First-principles data

Crystal; Space group; System; Method; Remark; Result
SrCu₂Ga; R-3m, rhombohedral; -; PBE+D3(BJ); -; enthalpy of formation -0.19 eV/atom
Mg₂Pb₃Se₅; I4/mmm, tetragonal; +0.8% uniaxial strain along [100]; optB88-vdW; -; calculated lowest direct bandgap 0.696 eV
ScYAl₂O₆; R32, rhombohedral; at 1.5 GPa; GLLB-SC; -; calculated band gap 7.04 eV
Ni2Pt2GeSi3; Pm; at 5 GPa; PBEsol; -; mean atomic volume 13.4 Å³ per atom
CuAuSn; I4/mmm, tetragonal; -; WC+SOC; -; calculated band gap 0.00 eV
KAgTe; P4/nmm, tetragonal; +1.5% uniaxial strain along [100]; HSE03; -; calculated band gap 1.42 eV
AlCu; R-3m, rhombohedral; -; rSCAN; -; "density of states within about 0.2 eV of the Fermi energy 0.293 states/eV per atom; average v_F 9.806 10⁵ m/s"
Pb3ZrTi2O9; P4mm; +2% biaxial strain in the (001) plane; SevenNet-l3i5 (machine-learned potential); doubtful: it relaxed to a cell whose proportions differ from the given one's by over 8%; "energy relative to the unstrained structure 2.534 meV per atom; mean in-plane stress σ_∥ (positive = tensile) 1.376 GPa"
Sc₅AlN₆; C2/m, monoclinic; -1.5% biaxial strain in the (001) plane; PET-OMat-S (machine-learned potential); -; mean atomic volume 10.8 Å³ per atom
InGa5As6; P3m1; -1% uniaxial strain along [0001]; PBEsol; -; average lateral strain 0.144 %
HfNBr; -; two-dimensional crystal; LDA; -; electron affinity χ 4.42 eV
ZrSe₂; Pca2₁, orthorhombic; -; r²SCAN; -; mean atomic volume 23.4 Å³ per atom